Computed values

According to PET-OMAD-S (machine-learned potential), lanthanum aluminate (P21/m, No. 11) (remark: doubtful: it relaxed to a cell whose proportions differ from the given one's by over 8%) has a softest optical mode frequency at q = 0 (negative if unstable) of 81.63 cm^-1. According to rev-vdW-DF2, rocksalt barium telluride (under biaxial strain of +1.5% in the (110) plane) has a softest optical mode frequency at q = 0 (negative if unstable) of 84.26 cm^-1.